Computed values

tetragonal Dy2VAsO8 in I-4m2, (1+1) SL by MACE-MPA-0 (machine-learned potential) => VRH shear modulus G 52.51 GPa, VRH Young's modulus 139.4 GPa, highest phonon frequency at q = 0 for the cell used in the calculation 864.6 cm^-1, Voigt-Reuss-Hill Poisson ratio ν_VRH 0.327, v_L (polycrystal) 5.912 km s⁻¹, S-wave velocity of the polycrystalline material 2.998 km s⁻¹
trigonal ordered CdSe0.5S0.5 in P3m1, (2+2) SL by r2SCAN meta-GGA => VRH shear modulus G 15.65 GPa, VRH Young's modulus 42.93 GPa, Voigt-Reuss-Hill Poisson ratio ν_VRH 0.372, v_L (polycrystal) 3.867 km s⁻¹, S-wave velocity of the polycrystalline material 1.746 km s⁻¹, Debye temperature (elastic) 195.0 K
monoclinic Zn2C3 in C2/m by PET-OMat-S (machine-learned potential) (remark: doubtful) => VRH shear modulus G 37.54 GPa, VRH Young's modulus 102.4 GPa, highest phonon frequency at q = 0 for the cell used in the calculation 1752 cm^-1, Voigt-Reuss-Hill Poisson ratio ν_VRH 0.363, v_L (polycrystal) 6.125 km s⁻¹, S-wave velocity of the polycrystalline material 2.838 km s⁻¹
YLuTa2N4 in P-3m1, 1 + 1 superlattice by MACE-MPA-0 (machine-learned potential) => VRH shear modulus G 174.0 GPa, VRH Young's modulus 435.6 GPa, highest phonon frequency at q = 0 for the cell used in the calculation 641.7 cm^-1, Voigt-Reuss-Hill Poisson ratio ν_VRH 0.252, v_L (polycrystal) 6.598 km s⁻¹, S-wave velocity of the polycrystalline material 3.800 km s⁻¹
Cu2C2N2SeS in Pm, 1 + 1 superlattice by PET-OMAD-S (machine-learned potential) => VRH shear modulus G 15.86 GPa, VRH Young's modulus 42.99 GPa, Voigt-Reuss-Hill Poisson ratio ν_VRH 0.355, v_L (polycrystal) 4.565 km s⁻¹, S-wave velocity of the polycrystalline material 2.165 km s⁻¹, Debye temperature (elastic) 277.8 K
trigonal ordered In0.5Ga0.5P in P3m1, (2+2) SL by MACE-MPA-0+D3(BJ) (machine-learned potential) => VRH shear modulus G 32.95 GPa, VRH Young's modulus 86.05 GPa, Voigt-Reuss-Hill Poisson ratio ν_VRH 0.306, Vickers hardness (empirical model) 4.975 GPa, v_L (polycrystal) 5.158 km s⁻¹, S-wave velocity of the polycrystalline material 2.728 km s⁻¹
orthorhombic LaAuCuGaSn in Pma2, (2+2) SL by PET-OMat-S (machine-learned potential) => VRH shear modulus G 32.51 GPa, VRH Young's modulus 85.86 GPa, Voigt-Reuss-Hill Poisson ratio ν_VRH 0.321, v_L (polycrystal) 3.684 km s⁻¹, S-wave velocity of the polycrystalline material 1.893 km s⁻¹, Debye temperature (elastic) 226.9 K
rhombohedral CuSiAsS in R3m by MACE-MPA-0 (machine-learned potential) => VRH shear modulus G 29.83 GPa, VRH Young's modulus 77.90 GPa, stiffness matrix element C11 112.4 GPa, stiffness matrix element C12 52.52 GPa, stiffness matrix element C13 34.99 GPa, stiffness matrix element C33 132.5 GPa
Mn2Fe4SiGe in P4/mmm, 1 + 1 superlattice by PET-OMat-S (machine-learned potential) => VRH shear modulus G 68.46 GPa, VRH Young's modulus 180.3 GPa, stiffness matrix element C11 214.3 GPa, stiffness matrix element C12 144.1 GPa, stiffness matrix element C13 141.6 GPa, stiffness matrix element C33 197.9 GPa
rhombohedral ordered Zn0.5Cd0.5Se in R3m, (1+1) SL by r2SCAN meta-GGA => VRH shear modulus G 20.85 GPa, VRH Young's modulus 55.74 GPa, Voigt-Reuss-Hill Poisson ratio ν_VRH 0.337, v_L (polycrystal) 3.944 km s⁻¹, S-wave velocity of the polycrystalline material 1.956 km s⁻¹, Debye temperature (elastic) 221.8 K
tetragonal CaRhSi in P4/nmm by PET-OMat-S (machine-learned potential) => VRH shear modulus G 42.65 GPa, VRH Young's modulus 103.9 GPa, stiffness matrix element C11 152.0 GPa, stiffness matrix element C12 55.04 GPa, stiffness matrix element C13 39.25 GPa, stiffness matrix element C33 56.59 GPa
Cs2NiRhS4 in P2/m, 1 + 1 superlattice by PET-OMat-S (machine-learned potential) => VRH shear modulus G 22.72 GPa, VRH Young's modulus 60.07 GPa, Voigt-Reuss-Hill Poisson ratio ν_VRH 0.322, v_L (polycrystal) 4.110 km s⁻¹, S-wave velocity of the polycrystalline material 2.106 km s⁻¹, Debye temperature (elastic) 248.7 K
trigonal ordered Cd0.5Hg0.5Te in P3m1, (2+2) SL by PET-OMat-S+D3(BJ) (machine-learned potential) => VRH shear modulus G 12.63 GPa, VRH Young's modulus 34.35 GPa, Voigt-Reuss-Hill Poisson ratio ν_VRH 0.360, v_L (polycrystal) 2.924 km s⁻¹, S-wave velocity of the polycrystalline material 1.368 km s⁻¹, Debye temperature (elastic) 140.2 K
trigonal ordered Ti2Al0.5Ga0.5O in P-3m1, (2+2) SL by SevenNet-0 (machine-learned potential) => VRH shear modulus G 45.30 GPa, VRH Young's modulus 122.2 GPa, Voigt-Reuss-Hill Poisson ratio ν_VRH 0.349, v_L (polycrystal) 6.201 km s⁻¹, S-wave velocity of the polycrystalline material 2.983 km s⁻¹, Debye temperature (elastic) 424.0 K
orthorhombic Cd5Y in Cmmm by PET-OMat-S (machine-learned potential) => VRH shear modulus G 14.29 GPa, VRH Young's modulus 39.10 GPa, highest phonon frequency at q = 0 for the cell used in the calculation 147.6 cm^-1, Voigt-Reuss-Hill Poisson ratio ν_VRH 0.369, v_L (polycrystal) 3.002 km s⁻¹, S-wave velocity of the polycrystalline material 1.370 km s⁻¹
trigonal Sr6Sn2O in P-3m1 by MACE-MPA-0 (machine-learned potential) => VRH shear modulus G 18.88 GPa, VRH Young's modulus 46.64 GPa, stiffness matrix element C11 66.09 GPa, stiffness matrix element C12 18.76 GPa, stiffness matrix element C13 10.41 GPa, stiffness matrix element C33 55.20 GPa
B1 lead sulphide by GAM => VRH shear modulus G 27.99 GPa, VRH Young's modulus 69.87 GPa, stiffness matrix element C11 100.0 GPa, stiffness matrix element C12 19.36 GPa, stiffness matrix element C44 21.84 GPa, Voigt-Reuss-Hill Poisson ratio ν_VRH 0.248; vs experiment: shear modulus 31.9 GPa (galena, 298 K, isotropic average), Young's modulus 84 GPa (cubic, polycrystal, 293 K), C11 127 GPa (galena, single crystal, 298 K), C12 29.8 GPa (cubic), C44 24.8 GPa (cubic), Poisson's ratio 0.267 (isotropic-solid value)
orthorhombic CdTiAlGa in Pmmm, (3+3) SL by DFT (PBEsol) (remark: doubtful: differences from other cells or methods may come from unequal k-meshes, smearings or other settings) => VRH shear modulus G 64.17 GPa, VRH Young's modulus 160.1 GPa
monoclinic Al3Ga3N3P2As in Pm, (1+1) SL by SevenNet-0 (machine-learned potential) => VRH shear modulus G 33.49 GPa, VRH Young's modulus 88.53 GPa, highest phonon frequency at q = 0 for the cell used in the calculation 556.7 cm^-1, Voigt-Reuss-Hill Poisson ratio ν_VRH 0.322, Vickers hardness (empirical model) 5.057 GPa, v_L (polycrystal) 5.601 km s⁻¹
monoclinic ordered Hf0.5Ti0.5CoB3 in C2/m, (2+2) SL by PET-OMat-S (machine-learned potential) => VRH shear modulus G 192.9 GPa, VRH Young's modulus 462.5 GPa, Voigt-Reuss-Hill Poisson ratio ν_VRH 0.199, v_L (polycrystal) 8.128 km s⁻¹, S-wave velocity of the polycrystalline material 4.983 km s⁻¹, Debye temperature (elastic) 794.9 K
cubic Ni6SnSb in Fm-3m, (1+1) SL by PET-OMat-S (machine-learned potential) => VRH shear modulus G 71.01 GPa, VRH Young's modulus 186.5 GPa, Voigt-Reuss-Hill Poisson ratio ν_VRH 0.314, v_L (polycrystal) 5.232 km s⁻¹, S-wave velocity of the polycrystalline material 2.727 km s⁻¹, Debye temperature (elastic) 387.5 K
TaFe2Ni2Zn in P-4m2, 2 + 2 superlattice by MACE-MPA-0 (machine-learned potential) => VRH shear modulus G 79.73 GPa, VRH Young's modulus 208.2 GPa, Voigt-Reuss-Hill Poisson ratio ν_VRH 0.306, v_L (polycrystal) 5.229 km s⁻¹, S-wave velocity of the polycrystalline material 2.766 km s⁻¹, Debye temperature (elastic) 395.3 K
orthorhombic Ta2CoAgCu4 in Pmm2, (1+1) SL by EAM (force field) (remark: doubtful: it relaxed to a cell whose proportions differ from the given one's by over 8%) => VRH shear modulus G 48.08 GPa, VRH Young's modulus 129.7 GPa, highest phonon frequency at q = 0 for the cell used in the calculation 259.8 cm^-1, Voigt-Reuss-Hill Poisson ratio ν_VRH 0.348, v_L (polycrystal) 4.139 km s⁻¹, S-wave velocity of the polycrystalline material 1.997 km s⁻¹
3R-tungsten diselenide by GFN1-xTB (tight binding) (remark: doubtful: it relaxed to a cell whose proportions differ from the given one's by over 8%) => VRH shear modulus G 39.46 GPa, VRH Young's modulus 95.19 GPa, stiffness matrix element C11 183.6 GPa, stiffness matrix element C12 25.08 GPa, stiffness matrix element C13 13.94 GPa, stiffness matrix element C33 68.33 GPa; vs experiment: WSe2 (P63/mmc): Young's modulus 258.6 GPa (monolayer)
monoclinic ordered ZnInAsSe0.5S0.5 in Pm, (1+1) SL by SevenNet-0 (machine-learned potential) => VRH shear modulus G 17.28 GPa, VRH Young's modulus 45.99 GPa, Voigt-Reuss-Hill Poisson ratio ν_VRH 0.331, v_L (polycrystal) 3.722 km s⁻¹, S-wave velocity of the polycrystalline material 1.872 km s⁻¹, Debye temperature (elastic) 210.6 K
CuAu-type copper indium sulfide by DFT-LDA => VRH shear modulus G 28.04 GPa, VRH Young's modulus 75.58 GPa, stiffness matrix element C11 132.3 GPa, stiffness matrix element C12 45.78 GPa, stiffness matrix element C13 70.31 GPa, stiffness matrix element C33 106.2 GPa
monoclinic LaAlSe2 in Pm by PET-OMAD-S (machine-learned potential) => VRH shear modulus G 29.74 GPa, VRH Young's modulus 75.68 GPa, highest phonon frequency at q = 0 for the cell used in the calculation 306.1 cm^-1, Voigt-Reuss-Hill Poisson ratio ν_VRH 0.272, v_L (polycrystal) 4.130 km s⁻¹, S-wave velocity of the polycrystalline material 2.311 km s⁻¹
monoclinic CaIrPtSiGe in P21/m, (2+2) SL by SevenNet-0 (machine-learned potential) => VRH shear modulus G 23.91 GPa, VRH Young's modulus 67.38 GPa, Voigt-Reuss-Hill Poisson ratio ν_VRH 0.409, v_L (polycrystal) 3.996 km s⁻¹, S-wave velocity of the polycrystalline material 1.569 km s⁻¹, Debye temperature (elastic) 201.8 K
tetragonal ordered Si0.5Ge0.5S2 in I-4, (1+1) SL by WC => VRH shear modulus G 16.27 GPa, VRH Young's modulus 39.63 GPa, highest phonon frequency at q = 0 for the cell used in the calculation 522.8 cm^-1, Voigt-Reuss-Hill Poisson ratio ν_VRH 0.218, v_L (polycrystal) 4.006 km s⁻¹, S-wave velocity of the polycrystalline material 2.406 km s⁻¹
tetragonal Hf2AuIn in I4/mmm by PET-OMat-S (machine-learned potential) => VRH shear modulus G 39.67 GPa, VRH Young's modulus 106.7 GPa, stiffness matrix element C11 136.0 GPa, stiffness matrix element C12 95.52 GPa, stiffness matrix element C13 102.3 GPa, stiffness matrix element C33 173.2 GPa
monoclinic Mg2YLuAu4Zn4 in P2/m, (1+1) SL by SevenNet-l3i5 (machine-learned potential) => VRH shear modulus G 17.30 GPa, VRH Young's modulus 48.45 GPa, Voigt-Reuss-Hill Poisson ratio ν_VRH 0.401, v_L (polycrystal) 3.280 km s⁻¹, S-wave velocity of the polycrystalline material 1.336 km s⁻¹, Debye temperature (elastic) 167.4 K
rhombohedral CeSnO4 in R-3m, (1+1) SL by rev-vdW-DF2 => VRH shear modulus G 53.42 GPa, VRH Young's modulus 144.3 GPa, Voigt-Reuss-Hill Poisson ratio ν_VRH 0.351, v_L (polycrystal) 5.768 km s⁻¹, S-wave velocity of the polycrystalline material 2.766 km s⁻¹, Debye temperature (elastic) 395.9 K